Simulation summary

FeCo2Ni in #123 by r2SCAN meta-GGA -> elastic constant C33 239.9 GPa, elastic constant C44 144.6 GPa, largest spin moment on one atom 2.946 μB
MnCo2Ni9 in P4/mmm by DFT (PBEsol) -> elastic constant C13 176.2 GPa, elastic constant C33 312.5 GPa, elastic constant C44 148.8 GPa, largest spin moment on one atom 3.185 μB, Poisson's ratio (Hill average) 0.288, longitudinal speed of sound in a polycrystal 6.315 km/s
ordered Ta0.625Nb0.375 in #229 by PET-OMat-S (machine-learned potential) -> shear modulus (Hill average) 23.73 GPa, Young's modulus (Hill average) 68.17 GPa, elastic constant C11 225.1 GPa, elastic constant C12 155.6 GPa, elastic constant C44 18.30 GPa, Poisson's ratio (Hill average) 0.436
EuOBr in #129, +2.4% [001] uniaxial strain, lateral dimensions fixed by rev-vdW-DF2 -> calculated band gap 0.00 eV